Simulation summary

CaPb₂Te₃ in I4/mmm, no. 139 by GGA-PBEsol (remark: doubtful) -> hole mass (harmonic mean over directions) 0.139 m_e
CS₂ in P4₂/mnm, no. 136, +1.5% equibiaxial strain in (001) by HSE06+D3 (remark: doubtful) -> hole mass (harmonic mean over directions) 1.212 m_e
Sr₆AsP₂At₃ in C2/m, no. 12, -2% [100] uniaxial strain by r²SCAN -> hole mass (harmonic mean over directions) 0.805 m_e, energy relative to the unstrained cell 2.444 meV/atom, uniaxial stress, positive in tension -1.032 GPa
ScInAlN3 in P3m1, +1.2% uniaxial strain along [0001] by GGA-PBEsol -> hole mass (harmonic mean over directions) 0.511 m_e, energy relative to the unstrained cell 0.795 meV/atom, uniaxial stress, positive in tension 1.707 GPa
SrPb₅Te₆ in C2/m, no. 12 by GGA-PBEsol -> hole mass (harmonic mean over directions) 0.193 m_e
CsInS₂ in R3̄m, no. 166 by GGA-PBEsol (remark: doubtful) -> hole mass (harmonic mean over directions) 0.681 m_e
NaPbHfNbO₆ in F4̄3m, no. 216 by r²SCAN (remark: doubtful) -> hole mass (harmonic mean over directions) 1.688 m_e
Ba₂Li₄Sn₂SeS₅Te₂ in Cm, no. 8 by vdW-DF -> hole mass (harmonic mean over directions) 0.855 m_e
monoclinic InNbO₄, +1% [010] uniaxial strain by GGA-PBEsol (remark: doubtful) -> hole mass (harmonic mean over directions) 1.979 m_e
SiO₂ in I4/m, no. 87, fixed GeO₂ cell by r²SCAN (remark: doubtful) -> hole mass (harmonic mean over directions) 4.321 m_e
Sr₃Ca₅Ni₂S₁₂ in R32, no. 155, -0.8% equibiaxial strain in (112̄0) by GGA-PBEsol (remark: doubtful: the gap is so narrow that the bands may be inverted) -> hole mass (harmonic mean over directions) 0.675 m_e
C10H22MgN4O16P4 in P-1, at 4 GPa by r2SCAN+D3(BJ) -> hole mass (harmonic mean over directions) 3.378 m_e
Ba₂ZnS₃ in Pnma, no. 62 by GGA-PBEsol -> hole mass (harmonic mean over directions) 0.675 m_e
Pb₄AgAuO₆ in Cmcm, no. 63, under 20 GPa pressure by r²SCAN -> hole mass (harmonic mean over directions) 0.500 m_e
C₁₀H₇F₂N₃O in P1̄, no. 2, under 0.5 GPa pressure by HSE06+D3 (remark: doubtful) -> hole mass (harmonic mean over directions) 2.267 m_e
In₃Al₃As₄P₂ in Cm, no. 8, under 1.5 GPa pressure by GGA-PBEsol -> hole mass (harmonic mean over directions) 0.204 m_e